Computed values

Calculations on tetragonal Nb₈Zn (space group I4/mmm, No. 139) with r2SCAN (remark: metallic, and in good metals electrons carry most of the heat) yield a bulk over shear modulus of 7.23, a longitudinal sound speed of 4.87 km/s, a transverse sound speed of 1.66 km/s, a mean sound speed of 1.89 km/s, a Debye temperature of 216 K and a minimum lattice thermal conductivity of 0.67 W/(m K).
Calculations on monoclinic MgNi₂O₄ (space group Cm, No. 8) with r2SCAN+U yield a volume of 10 Å³/atom.
With r2SCAN+rVV10 shifted to the HSE06 gap, we obtain for orthorhombic Rb₂KVS₄ (space group Pmmn, No. 59) a refractive index at long wavelengths of 2.13, an electronic permittivity of 4.55, a refractive index at 589 nm of 2.39, a birefringence at long wavelengths of 0.072, a birefringence at 589 nm of 0.195 and an onset of direct absorption at 1 per μm of 2.54 eV.
With r2SCAN shifted to the HSE06 gap, we obtain for triclinic Y₂SiO₄(CO₃) (space group P1̄, No. 2) a refractive index at long wavelengths of 1.77, an electronic permittivity of 3.14, a refractive index at 589 nm of 1.79, a birefringence at long wavelengths of 0.082, a birefringence at 589 nm of 0.086 and a Abbe number of 63. When it is measured, the refractive index is 1.824 (iimoriite, at 589 nm, triclinic mineral).
Calculations on Co2VAl (space group Fm-3m) with r2SCAN yield an interband ε2 (0.5 eV) of 23, an interband ε2 (0.75 eV) of 22, an interband ε2 (1 eV) of 15, an interband ε2 (1.25 eV) of 12, an interband ε2 (1.5 eV) of 11 and an interband ε2 (2 eV) of 37.
With r2SCAN+U+rVV10 shifted to the HSE06 gap, we obtain for monoclinic MnAl₂Br₂Cl₆ (space group C2/m, No. 12) a refractive index at long wavelengths of 1.71, an electronic permittivity of 2.92, a refractive index at 589 nm of 1.73, a birefringence at long wavelengths of 0.071, a birefringence at 589 nm of 0.078 and a Abbe number of 43.
With r2SCAN, we obtain for hexagonal V₄AuC₃ (space group P6₃/mmc, No. 194) a mean Bader charge (V) of 1.46 e, a mean Bader charge (Au) of -0.80 e and a mean Bader charge (C) of -1.69 e.
With r2SCAN, we obtain for orthorhombic Cu₃Au₁₃ (space group Amm2, No. 38) a plasma frequency of 7.13 eV, a rms Fermi velocity of 11.0 ×10⁵ m/s, a resistivity times mean free path of 11.1 ×10⁻¹⁶ Ω m², a lowest plasma frequency of 7.11 eV, a highest plasma frequency of 7.16 eV and a resistivity times mean free path along best axis of 11.0 ×10⁻¹⁶ Ω m².
Calculations on orthorhombic Y₃Pd₃Cu₂ (space group Cmcm, No. 63) with r2SCAN yield a plasma frequency of 3.11 eV, a rms Fermi velocity of 3.68 ×10⁵ m/s, a resistivity times mean free path of 20.6 ×10⁻¹⁶ Ω m², a lowest plasma frequency of 2.53 eV, a highest plasma frequency of 3.78 eV and a resistivity times mean free path along best axis of 14.4 ×10⁻¹⁶ Ω m².
With r2SCAN, we obtain for monoclinic Zr₃Fe₂Pd₂As₄ (space group Pm, No. 6) a mean Bader charge (Zr) of 1.61 e, a mean Bader charge (Fe) of 0.12 e, a mean Bader charge (Pd) of -0.50 e and a mean Bader charge (As) of -1.02 e.
Calculations on monoclinic (NO₂)₂(S₃O₁₀) (space group Cc, No. 9) with r2SCAN yield a r2SCAN gap without the coupling of 2.56 eV.
With r2SCAN, we obtain for hexagonal Zr₆AuSn₂ (space group P6̄2m, No. 189) a bulk modulus of 117 GPa.